Computed values

We ran vdW-DF-cx on neutral $\mathrm{Vac_{Nb}}$ in HfNbSeTe$_3$ (space group Pm, No. 6) (24-site supercell, all Δμ = 0 relative to the elemental phases) (remark: doubtful: it includes the strain energy of another functional's geometry) and found that its formation energy E$_f$ is 2.69 eV.
We ran r2SCAN+D4 on gamma-TeO$_2$(100) surface (space group P2$_1$2$_1$2$_1$, No. 19) (film thickness 4.3 Å) and found that its surface formation energy is 0.28 J m⁻².
We ran r2SCAN+SOC on a neutral Al-on-Ga antisite (next to 4 N) in Ga2Al6N7P (space group P3m1) (48-atom cell) and found that its DOS near E$_F$ (about ±0.4 eV) is 0.055 states/eV per atom.
We ran TM on HfTe(11$\bar{2}$0) surface (space group P$\bar{6}$m2, No. 187) (film thickness 11.1 Å) and found that its DOS near E$_F$ (about ±0.2 eV) is 0.453 states/eV per atom.
When Sc$_4$Au$_3$Sn (space group R$\bar{3}$m, No. 166) is calculated with HSE06 hybrid DFT (remark: doubtful: it includes the strain energy of another functional's geometry), the ΔE$_f$ is -0.80 eV/atom.
When neutral $\mathrm{Vac_{Sb}}$ (site 4 of 4) in GaAl$_3$Sb$_4$ (space group Cc, No. 9) (32-site supercell, all Δμ = 0 relative to the elemental phases) is calculated with DFT (PBEsol), the formation energy E$_f$ is 3.18 eV.
When a neutral In vacancy (next to 9 Ag and 3 In) in Ag5In4 (space group P-1) (36-atom cell) is calculated with DFT-LDA, the DOS near E$_F$ (about ±0.4 eV) is 0.335 states/eV per atom.
When HfTi3Al2 (space group P-3m1) is calculated with optB88-vdW, the DOS near E$_F$ (about ±0.4 eV) is 1.011 states/eV per atom.
When neutral $\mathrm{Vac_{Ni}}$ (next to 8 Ni and 4 Sb) in HfNi$_6$Sb (space group P4/mmm, No. 123) (32-site supercell, all Δμ = 0 relative to the elemental phases) is calculated with HSE06 hybrid DFT (remark: doubtful: it includes the strain energy of another functional's geometry), the formation energy E$_f$ is 0.83 eV.
When Ni on the Cu site (Ni(Cu)) in W2CuYO8 (space group P2/c) (1 in 4) is calculated with DFT (PBEsol), the calculated widest gap in the density of states around E$_F$ is 0.395 eV and the calculated E$_{gap}$ (HOMO-LUMO) is 0.027 eV.
When Mg$_6$PtAg$_2$(10$\bar{1}$1) surface (space group P$\bar{3}$m1, No. 164) (film thickness 3.7 Å) is calculated with r2SCAN meta-GGA, the average nearest-neighbor distance ⟨d$_{NN}$⟩ is 2.678 Å, the separation of the film's two opposite outermost atomic planes is 2.751 Å and the minimum distance between any two atoms is 2.557 Å.
We ran r2SCAN meta-GGA on Ta$_2$MoIr$_3$ (space group Pmc2$_1$, No. 26) and found that its V/N is 15.5 A^3/atom.
When a neutral Sb-on-In antisite (site 2 of 4) in In8P5As2Sb (space group Amm2) (32-atom cell) is calculated with r2SCAN+rVV10, the calculated E$_{gap}$ (HOMO-LUMO) is 0.000 eV.
When La$_3$AuS$_6$(110) surface (space group P$\bar{1}$, No. 2) (film thickness 14.2 Å) is calculated with HISS+SOC, the calculated band-gap energy is 1.98 eV.
We ran DFT (PBEsol) on IrCo4Ni3 (space group P3m1) and found that its ΔE$_f$ is 0.07 eV/atom.
When Y$_6$Bi$_3$TeSe$_2$(010) surface (space group C2/m, No. 12) (film thickness 6.4 Å) is calculated with HSE06 hybrid DFT (remark: doubtful: it includes the strain energy of another functional's geometry), the surface formation energy is 0.97 J m⁻².
We ran r2SCAN+SOC on TaRh$_2$Zn(100) surface (space group I4/mmm, No. 139) (film thickness 10.2 Å) and found that its surface formation energy is 2.55 J m⁻².
When CaGeSeO$_6$(11$\bar{2}$0) surface (space group P312, No. 149) (film thickness 7.3 Å) is calculated with HSE06 hybrid DFT, the average nearest-neighbor distance ⟨d$_{NN}$⟩ is 1.790 Å, the separation of the film's two opposite outermost atomic planes is 6.801 Å and the minimum distance between any two atoms is 1.622 Å.
When MgZnGa(11$\bar{2}$0) surface (space group P$\bar{6}$m2, No. 187) (film thickness 13.0 Å) is calculated with HSE06 hybrid DFT, the calculated band-gap energy is 0.00 eV.
We ran r2SCAN meta-GGA on neutral $\mathrm{O_{i}}$ in Cs$_4$FeO$_3$ (space group P$\bar{1}$, No. 2) (simulation box of 32 atoms) and found that its largest host-atom relaxation distance is 0.463 Å.
We ran r2SCAN+D3(BJ) on neutral $\mathrm{Vac_{Te}}$ in Fe$_3$GeTe$_2$ (space group P6$_3$/mmc, No. 194) (simulation box of 36 atoms) and found that its DOS near E$_F$ (about ±0.4 eV) is 0.505 states/eV per atom, its spin polarisation of the electronic states near the Fermi level is -4.39 %, its net spin magnetisation per cell is 42.25 μ_B and its maximum atom-resolved spin moment is 2.870 μ_B.
We ran PET-MAD-S 1.6 (machine-learned potential) on $\mathrm{Ge_{Al}}$ (site 3 of 4) in GaAl$_2$N$_2$P (space group P1, No. 1) (1 in every 8 substituted) and found that its substitution energy is 2.89 eV.
We ran HSE06 hybrid DFT on MgHf$_2$Ni$_2$(100) surface (space group P4/mbm, No. 127) (film thickness 10.8 Å) (remark: doubtful: it includes the strain energy of another functional's geometry) and found that its surface formation energy is 2.01 J m⁻².
We ran r2SCAN meta-GGA on Na substituting for Pt in PtIn2 (space group Fm-3m) (1 in 8) and found that its DOS near E$_F$ (about ±0.4 eV) is 0.383 states/eV per atom.
We ran r2SCAN meta-GGA on HfV$_8$Mo$_2$W (space group P3m1, No. 156) and found that its mass density is 9.105 g cm⁻³, its average nearest-neighbor distance ⟨d$_{NN}$⟩ is 2.605 Å, its lattice parameter a is 5.008 Å, its c-axis lattice parameter is 8.076 Å, its average distance d$_{avg}$ from W to the 16 nearest atoms is 2.933 Å and its average distance d$_{avg}$ from Mo to the 16 nearest atoms is 2.955 Å.
We ran MN15-L on Mg2Ga (space group P-62c) (remark: doubtful) and found that its DOS near E$_F$ (about ±0.4 eV) is 0.281 states/eV per atom.
We ran HSE06 hybrid DFT on glaserite-type Rb$_3$NaRu$_2$O$_8$ and found that its calculated widest gap in the density of states around E$_F$ is 2.432 eV, its calculated E$_{gap}$ (HOMO-LUMO) is 2.432 eV and its maximum atom-resolved spin moment is 0.935 μ_B.
We ran PBEsol+D3(BJ) on corundum-type In$_2$O$_3$(0001) surface (film thickness 9.7 Å) and found that its ionization potential is 6.22 eV. Measurements on In2O3 (Ia-3) find an ionisation energy of 8.15 eV.
We ran optB88-vdW on $\mathrm{In_{Al}}$ in Hf$_3$Rh$_2$Al$_3$ (space group P$\bar{6}$2m, No. 189) (1 in every 9 substituted) (remark: doubtful: it includes the strain energy of another functional's geometry) and found that its substitution energy is 0.39 eV.
We ran HISS on neutral $\mathrm{O_{i}}$ in YFe$_4$Ni$_8$ (space group C2/m, No. 12) (simulation box of 26 atoms) and found that its DOS near E$_F$ (about ±0.4 eV) is 0.153 states/eV per atom, its spin polarisation of the electronic states near the Fermi level is 33.40 %, its net spin magnetisation per cell is 36.33 μ_B and its maximum atom-resolved spin moment is 3.380 μ_B.
We ran r2SCAN meta-GGA on YTaAl(100) surface (space group P4/nmm, No. 129) (film thickness 6.1 Å) and found that its vacuum work function is 3.42 eV.
We ran HSE06 hybrid DFT on RhCu$_5$ (space group P4/mmm, No. 123) (remark: doubtful: it includes the strain energy of another functional's geometry) and found that its ΔE$_f$ is 0.05 eV/atom.